First-principles data

We ran PET-OMat-S (machine-learned potential) on Co3NiIn12 (space group Amm2, orthorhombic) and found that its ΔH_f is -0.03 eV/atom.